First-principles data

Crystal & Space group & Case & Theory & κL [W/(m K)] & Lattice thermal conductivity without isotope scattering [W/(m K)] & Lattice contribution to the thermal conductivity with 100 nm grains [W/(m K)] & Phonon thermal diffusivity Dph [mm²/s] & ρc_v [MJ/(m³ K)] & Heat-capacity-weighted phonon–phonon linewidth in per cent of frequency \\
\hline
tetragonal Ag2CuTaTe4 & P-42m & 300 K & r2SCAN+rVV10 & 2.8 & 2.9 & 1.3 & 2.1 & 1.35 & 1.9 \\